{"compound": "Cd2Cu4Si2TeSe7", "space_group": "No. 8", "method": "GGA-PBEsol", "enthalpy of mixing ΔH_mix from the Aem2 end members Cu2CdSiTe4 and Cu2CdSiSe4 [meV per atom]": 4.159}
{"compound": "Cd2Cu4Si2Te3Se5", "space_group": "No. 8", "method": "r²SCAN", "enthalpy of mixing ΔH_mix from the Aem2 end members Cu2CdSiTe4 and Cu2CdSiSe4 [meV per atom]": 12.87}